DFT results

Crystal	Space group	Case	Method	Remark	Result
tetragonal Cu3AsS4	-	-	TM	-	average DOS within approximately ±0.4 eV of the Fermi level 0.194 states/eV per atom
rhombohedral Co4NiCu2 intermetallic	R-3m, #166	(11-20) surface plane, film 3.7 angstroms in thickness	PBEsol	-	average DOS within approximately ±0.2 eV of the Fermi level 1.089 states/eV per atom; spin polarization around the Fermi energy -64.31 %; largest local magnetic moment (spin contribution) 1.900 Bohr magnetons
(11-20)-oriented rhombohedral MgPb3S2Se2 surface	R3m, #160	film 4.1 angstroms in thickness	PBEsol	-	VBM depth below vacuum 5.1 eV
monoclinic Zr4Pt4Si3Ge	Pm, #6	-	r2SCAN	-	crystallographic density D_x 10.88 g/cm^3; avg. NN distance r_NN 2.581 angstrom; lattice constant a 6.650 angstrom; b-axis length 3.930 angstrom; lattice constant c 7.603 angstrom; conventional-cell β 90.39 deg
tetragonal FeCo3 intermetallic	I4/mmm, #139	(1 0 0) surface plane, film 5.2 angstroms in thickness	r2SCAN	-	surface formation energy 2.5 J/m²
rhombohedral SrPdZnGa intermetallic	R3m, #160	substitutional La impurity at the Sr site (La_Sr), 1 out of 8	PBEsol	-	average DOS within approximately ±0.4 eV of the Fermi level 0.480 states/eV per atom
tetragonal TaNb14Rh intermetallic	P4/mmm, #123	neutral Nb vacancy defect (Vac_Nb) (site 2 of 5), 32-atom cell, chemical potentials of the pure elements	HSE06	doubtful: it includes the strain energy of another functional's geometry	formation energy 2.2 eV
orthorhombic gold indium telluride (AuInTe2)	Pccm, #49	2D sheet, 4L	rVV10	-	cleaving energy 0.4 J/m²
Sc3PdGe3	C2/m	-	r2SCAN	-	closest atom–atom distance 2.449 angstrom
tetragonal calcium copper gallium silicide (Ca2Cu4Ga3Si)	P-4m2, #115	substitutional Au impurity at the Cu site (Au_Cu) (site 1 of 3), 12.5% Au doping	r2SCAN+SOC	-	average DOS within approximately ±0.4 eV of the Fermi level 0.378 states/eV per atom
A15 V3Ge	Pm-3n, #223	-	LDA	-	average DOS within approximately ±0.4 eV of the Fermi level 1.315 states/eV per atom
hexagonal MnFe2Co intermetallic	P-6m2, #187	-	SevenNet-l3i5 (machine-learned potential)	-	G_VRH 101.0 GPa; Young's modulus (Voigt–Reuss–Hill average) 227.6 GPa; elastic modulus C11 219.6 GPa; elastic modulus C12 29.23 GPa; elastic modulus C13 5.66 GPa; elastic modulus C33 424.7 GPa